Simulation summary

| Compound | Space group | System | Theory | Remark | Result |
|---|---|---|---|---|---|
| rhombohedral Na3SbS3 | R3c, #161 | - | PET-OMat-S+D3(BJ) (machine-learned potential) | - | B_0 29 GPa |
| ZrBr2 | - | sheet, on the lattice of ZrI2 | HSE06@PBE | - | IP 4.3 eV |
| orthorhombic W2MoSi6 | C222, #21 | biaxial ε_∥ = +2.4%, (100) plane | PBEsol | - | lowest optical-branch frequency at the BZ center (negative for an imaginary mode) 142.0 cm^-1 |
| Al2PAs | R3m | - | MACE-MPA-0+D3(BJ) (machine-learned potential) | without LO-TO splitting | highest Γ-point phonon frequency 412 cm^-1 |